At the r2SCAN+rVV10 level, BaAuAs (space group P6_3/mmc) shows a shortest Au–As bond length of 2.63 Å and a shortest Ba–Au bond length of 3.47 Å.
At the r2SCAN with HSE06 band edges level, a Si self-interstitial in moganite (silica) (space group C2/c) (in the growth that favours it most) (remark: further charges may be stable) shows an E_f(q = -2, EF = E_VBM) of 17.49 eV.
According to HSE06, Se-site N next to a vacant Zn site in zinc-blende ZnSe (space group F-43m) (remark: N_Se–v_Zn can rearrange into a lower defect) has a magnetic moment (q = -2) of 1 μB and a magnetic moment (q = -3) of 0 μB.
According to r2SCAN+rVV10, a random mixed crystal of CdSnxGe1−xAs2 (x = 0.1) (space group I-42d) has a formation enthalpy of -0.14 eV per atom.
According to r2SCAN, Zr6FeAl2(10-10) surface (space group P-62m) (top layer Zr, then Al) has a work function φ of 3.87 eV.
According to HSE06, the (010) facet of BeAlSiO4(OH) (space group P2_1/c) (top layer BeOH, then O, from the bulk band edges) has an E_vac − E_CBM of 0.69 eV.
According to r2SCAN with HSE06 band edges, a vacant Co site in CoGeTe (space group Pbca) has a charge-state transition level (+/0) referenced to the VBM of 0.31 eV and a charge-state transition level (+/0) under the CBM of 0.49 eV.
According to HSE06, a random alloy of Hg0.733Ge0.267Te (space group F-43m) (remark: The cell didn't keep the structure that is given, since its atoms moved up to 1.0 Å from their sites and it was strained by 5%, so its values are those of a distorted form) has a computed band gap Eg of 0.90 eV.